We ran SevenNet-l3i5 (machine-learned potential) on SnGa2Ti2Ge in P4mm (remark: without LO-TO splitting) and found that its ω_max(Γ) is 293 cm^-1.
When AuO2 in Fmmm (-1.5% biaxial strain in the (001) plane) is calculated with rev-vdW-DF2, the volume is 16.3 A^3/atom.
We ran DFT (PBEsol) on a two-dimensional (2D) nanosheet of lanthanum diiodide (+3.2% in-plane biaxial strain) and found that its average nearest-neighbor distance is 3.372 Å, its height difference Δz between the highest and lowest atoms is 3.667 Å, its minimum distance from I to its nearest neighbors is 3.372 Å and its longest I–neighbour distance in the first coordination sphere is 4.002 Å.
When ScInAlN3 in C2/m (-1.2% biaxial strain in the (100) plane) is calculated with DFT-LDA, the electron effective mass m* is 0.76 m0.